Computed values

| formula | symmetry | theory | volume [Å³/atom] |
|---|---|---|---|
| SnC3 | P-4m2 | DFT-PBE | 10.4 |